TiGe2O6 in P-31m; TPSS; atomic volume 9.9 Å3/atom
chalcopyrite CuBSe2, -0.5% (100) biaxial strain; DFT-HSE06; atomic volume 16.9 Å3/atom
CdZn3Mg4Se8 in C2, +4.5% uniaxial strain parallel to [001]; DFT-PBEsol; atomic volume 25.2 Å3/atom
Mg4NiPdGe2 in P-6m2; DFT-PBEsol; atomic volume 16.9 Å3/atom
Cu7Mn in I4/mmm; MACE-MPA-0 (machine-learned potential); atomic volume 12.4 Å3/atom
La6InGa in P-6m2, at 2 GPa; PET-MAD-S 1.6 (machine-learned potential); atomic volume 29.6 Å3/atom
Sc2SrS3O in Cmc21, +0.75% (001) biaxial strain; DFT-r2SCAN; atomic volume 19.8 Å3/atom
ZnPbSe2 in Pmmn; rev-vdW-DF2; atomic volume 27.2 Å3/atom